Calculated properties

HSE gives UCuP2 (space group I4/mmm, no. 139) a calculated E_gap of 0.0 eV.

r2SCAN+D4 predicts that Xe (xenon) (space group Im-3m, no. 229) has a mean atomic volume of 63 Å³/atom.

DFT-LDA predicts that LaInAl2O6 (space group R32, no. 155) has a mean atomic volume of 10 Å³/atom.

r²SCAN gives CoIn2Ni9 (space group P4/mmm, no. 123) a calculated E_gap of 0.0 eV.

MACE-MPA-0 (machine-learned potential) gives W2CoPt2Ni (space group P4mm) (on the lattice of Fe2CoPt2Ni) a bulk modulus of 396 GPa.

GGA-PBEsol predicts that Sc4Pt3In (space group R-3m) (remark: without LO-TO splitting) has a top zone-centre optical mode of 248 cm-1.

GGA-PBEsol predicts that Ti3GaN (space group Cmcm, no. 63) has a Debye temperature from elastic constants of 618.1 K.

GGA-PBEsol gives Fe6BN2 (space group P-31m) (at 15 GPa) a mean atomic volume of 9 Å³/atom.